{"compound": "Nb3TiCN3", "space_group": "P3m1, trigonal", "system": "-0.8% biaxial strain in the (0001) plane", "method": "OFR2", "N(E) within ~0.2 eV of EF [states/eV per atom]": 0.416, "strain energy Es [meV atom⁻¹]": 1.419, "average in-plane stress (tensile positive) [GPa]": -2.767}
{"compound": "AlPtTa6", "space_group": "Pm-3, cubic", "method": "v2-sregTM", "N(E) within ~0.2 eV of EF [states/eV per atom]": 1.190}
{"compound": "SnSiP2", "space_group": "I-42d, tetragonal", "method": "LDA", "N(E) within ~0.2 eV of EF [states/eV per atom]": 0.140}
{"compound": "MoWNbSe6", "space_group": "P3m1, trigonal", "method": "GFN1-xTB (tight binding)", "remark": "doubtful: it relaxed to a cell whose proportions differ from the given one's by over 8%", "N(E) within ~0.2 eV of EF [states/eV per atom]": 0.532, "arithmetic mean of the Voigt and Reuss shear moduli [GPa]": 28.25, "isotropic Young's modulus in the Voigt–Reuss–Hill (VRH) scheme [GPa]": 72.39, "C11 [GPa]": 134.7, "C12 [GPa]": 31.05, "C13 [GPa]": 19.08}
{"compound": "Ni7Pd2", "space_group": "P-31m", "method": "PBEsol+SOC", "N(E) within ~0.2 eV of EF [states/eV per atom]": 1.677, "maximum atom-resolved spin moment [Bohr magnetons]": 0.687, "largest orbital moment magnitude on any atom [Bohr magnetons]": 0.056}
{"compound": "Cu4TaMg", "space_group": "F-43m, cubic", "system": "+1.5% biaxial strain in the (001) plane, other dimensions held", "method": "SCAN+rVV10", "N(E) within ~0.2 eV of EF [states/eV per atom]": 0.617}
{"compound": "LaY2RhPd2Al3", "space_group": "Amm2", "system": "-3% uniaxial strain along [001]", "method": "OFR2", "N(E) within ~0.2 eV of EF [states/eV per atom]": 0.648}
{"compound": "InBi", "space_group": "P4/nmm", "system": "-3.6% biaxial strain in the (100) plane, other dimensions held", "method": "LDA", "remark": "doubtful", "N(E) within ~0.2 eV of EF [states/eV per atom]": 0.243, "Fermi velocity averaged over the Fermi surface [10⁵ m/s]": 6.648}
{"compound": "RuCaC", "space_group": "P4/nmm, tetragonal", "system": "at 4.5 GPa", "method": "PBEsol", "N(E) within ~0.2 eV of EF [states/eV per atom]": 0.509}
{"compound": "In7Cd", "space_group": "Fm-3m, cubic", "method": "r2SCAN", "remark": "doubtful", "N(E) within ~0.2 eV of EF [states/eV per atom]": 0.343}
{"compound": "MnP-type nickel monosilicide", "space_group": "Pnma, orthorhombic", "system": "+2.25% shear strain between [001] and [010]", "method": "r2SCAN", "N(E) within ~0.2 eV of EF [states/eV per atom]": 0.266, "strain energy Es [meV atom⁻¹]": 2.268, "shear stress τ [GPa]": 2.680}
{"compound": "Zn2BaSi", "space_group": "R3m, rhombohedral", "method": "r2SCAN+SOC", "N(E) within ~0.2 eV of EF [states/eV per atom]": 0.438, "Fermi velocity averaged over the Fermi surface [10⁵ m/s]": 4.004}
{"compound": "Y2AlBN4", "space_group": "P-6m2", "system": "on the lattice of In2AlBN4", "method": "vdW-DF3-opt1", "N(E) within ~0.2 eV of EF [states/eV per atom]": 0.481}
{"compound": "Al2Ti2HfN5", "space_group": "R-3m, rhombohedral", "method": "PBEsol", "N(E) within ~0.2 eV of EF [states/eV per atom]": 0.252}
{"compound": "Ti2MgHfP2", "space_group": "I4mm, tetragonal", "method": "mTASK", "remark": "doubtful: the average over energy may be far from the value at the Fermi level itself, and can even change the other way", "N(E) within ~0.2 eV of EF [states/eV per atom]": 0.739}
{"compound": "Pd2Fe7", "space_group": "P-3m1, trigonal", "system": "on the lattice of Fe7Co2", "method": "LDA", "N(E) within ~0.2 eV of EF [states/eV per atom]": 1.425, "spin polarisation of the electronic states near the Fermi level [%]": -19.02, "maximum atom-resolved spin moment [Bohr magnetons]": 2.271}
{"compound": "Mo2Sr2CP2", "space_group": "C2/m, monoclinic", "system": "+2% biaxial strain in the (100) plane, other dimensions held", "method": "MGGAC", "N(E) within ~0.2 eV of EF [states/eV per atom]": 0.677}
{"compound": "Ni3Pd3Pt2", "space_group": "Pmmm, orthorhombic", "method": "GAM", "N(E) within ~0.2 eV of EF [states/eV per atom]": 1.623, "spin polarisation of the electronic states near the Fermi level [%]": -77.06, "maximum atom-resolved spin moment [Bohr magnetons]": 0.949}
{"compound": "HfTi2SrO6", "space_group": "P4/mmm, tetragonal", "system": "at 4 GPa", "method": "r2SCAN", "N(E) within ~0.2 eV of EF [states/eV per atom]": 0.457}
{"compound": "Ga2As2Se3Te3", "space_group": "P2/m, monoclinic", "system": "-0.5% uniaxial strain along [010]", "method": "PBEsol", "N(E) within ~0.2 eV of EF [states/eV per atom]": 0.323}
{"compound": "MoTaCr2C4", "space_group": "Pmm2, orthorhombic", "system": "-0.75% uniaxial strain along [010]", "method": "N12", "N(E) within ~0.2 eV of EF [states/eV per atom]": 0.502}
{"compound": "Co2AgCuAl6", "space_group": "P3m1", "method": "PBEsol", "N(E) within ~0.2 eV of EF [states/eV per atom]": 0.372}
{"compound": "Ru3NiAl4", "space_group": "Cmmm", "method": "PBEsol", "N(E) within ~0.2 eV of EF [states/eV per atom]": 0.530}
{"compound": "NbRhAuZn", "space_group": "I-4m2", "method": "BEEF-vdW", "N(E) within ~0.2 eV of EF [states/eV per atom]": 0.991, "Fermi velocity averaged over the Fermi surface [10⁵ m/s]": 2.142}
{"compound": "In3Ir4Fe", "space_group": "P4/mmm, tetragonal", "system": "-1.2% biaxial strain in the (001) plane", "method": "PBEsol", "N(E) within ~0.2 eV of EF [states/eV per atom]": 0.514, "spin polarisation of the electronic states near the Fermi level [%]": -12.86, "maximum atom-resolved spin moment [Bohr magnetons]": 3.105, "μ_orb of the most magnetic element [Bohr magnetons]": 0.137, "strain energy Es [meV atom⁻¹]": 3.160, "average in-plane stress (tensile positive) [GPa]": -2.450}
{"compound": "BS (boron monosulfide)", "space_group": "P6_3/mmc, hexagonal", "method": "rev-vdW-DF2", "N(E) within ~0.2 eV of EF [states/eV per atom]": 0.187, "Fermi velocity averaged over the Fermi surface [10⁵ m/s]": 10.45, "ΔE relative to R-3m [meV atom⁻¹]": 1287}
{"compound": "TaNbPdSe6", "space_group": "Cm", "method": "rVV10", "N(E) within ~0.2 eV of EF [states/eV per atom]": 0.166}
{"compound": "BiSnPdSb", "space_group": "Pm, monoclinic", "method": "HSE06", "N(E) within ~0.2 eV of EF [states/eV per atom]": 0.262}
{"compound": "RhNiCo2W2", "space_group": "C2, monoclinic", "system": "+1.6% biaxial strain in the (001) plane", "method": "r2SCAN+SOC", "N(E) within ~0.2 eV of EF [states/eV per atom]": 0.969, "strain energy Es [meV atom⁻¹]": 10.62, "average in-plane stress (tensile positive) [GPa]": 8.059}
{"compound": "BiAu5", "space_group": "P2/m, monoclinic", "method": "HSE06", "remark": "doubtful: it relaxed to a cell whose proportions differ from the given one's by over 8%", "N(E) within ~0.2 eV of EF [states/eV per atom]": 0.280}
{"compound": "CuRu4Ta3", "space_group": "Pmmm, orthorhombic", "system": "-1% uniaxial strain along [001]", "method": "r2SCAN", "N(E) within ~0.2 eV of EF [states/eV per atom]": 0.294, "strain energy Es [meV atom⁻¹]": 1.229, "uniaxial stress σ (positive in tension) [GPa]": -2.431}
{"compound": "WZr3", "space_group": "Immm, orthorhombic", "method": "MN15-L", "N(E) within ~0.2 eV of EF [states/eV per atom]": 1.032, "Fermi velocity averaged over the Fermi surface [10⁵ m/s]": 3.835}